{"compound": "Mg₃RuO₅", "space_group": "Pmn2₁", "method": "r2SCAN", "E_f [eV atom⁻¹]": -2.34}
{"compound": "CaZn₃S₄", "space_group": "P4̄2₁m", "method": "r2SCAN", "E_f [eV atom⁻¹]": -1.27}
{"compound": "Cr₄B", "space_group": "Pmmm", "method": "r2SCAN", "E_f [eV atom⁻¹]": -0.11}
{"compound": "MgSc₆VN₈", "space_group": "Fm3̄m", "method": "r2SCAN", "E_f [eV atom⁻¹]": -1.89}
{"compound": "HfNbCu₂", "space_group": "Pccm", "system": "without spin polarization", "method": "r2SCAN", "E_f [eV atom⁻¹]": -0.09}
{"compound": "Zn9Be2Mn2As2Te10", "space_group": "P3m1", "method": "r²SCAN+rVV10", "E_f [eV atom⁻¹]": -0.45}
{"compound": "Mg₄Si", "space_group": "R3̄m", "method": "r2SCAN", "E_f [eV atom⁻¹]": 0.01}
{"compound": "AlMoO₃(PO₄)", "space_group": "R3̄m", "method": "r²SCAN+rVV10", "E_f [eV atom⁻¹]": -2.38}
{"compound": "La₂Cu₂Tc₃O₁₀", "space_group": "P2₁/c", "method": "r²SCAN+U", "E_f [eV atom⁻¹]": -2.15}
{"compound": "MoN₈", "space_group": "P4/mcc", "method": "r2SCAN", "E_f [eV atom⁻¹]": 0.08}
{"compound": "Mn₆Fe₁₇O₃₂", "space_group": "C2/m", "method": "r²SCAN+U", "E_f [eV atom⁻¹]": -1.75}
{"compound": "Fe2GaAl", "space_group": "I4/mmm", "method": "r2SCAN", "E_f [eV atom⁻¹]": -0.13}
{"compound": "K₄Sr₈Nb₅V₇O₃₆", "space_group": "I4̄m2", "method": "r2SCAN", "E_f [eV atom⁻¹]": -2.96}
{"compound": "Au₂TaF₃", "space_group": "P1", "method": "r2SCAN", "E_f [eV atom⁻¹]": -2.04}
{"compound": "ordered Sc₀.₈In₀.₂N", "space_group": "I4/m", "method": "r2SCAN", "E_f [eV atom⁻¹]": -1.71}
{"compound": "NbO(SeO₃)F", "space_group": "P1", "method": "r²SCAN+rVV10", "E_f [eV atom⁻¹]": -2.11}